First-principles data

Within ωB97M-V/SMD//B3LYP-D4 with 12 explicit outer waters, [Mn(C6H5O2)(H2O)4]+ in water (octahedral, sextet, ligand bound by 1 phenolic O and 1 phenolic OH, protonated at coordinated phenolic O; ligand, in any protonation state: catecholate) is found to have a total intrinsic atomic orbital charge on the outer waters of 0.25 e.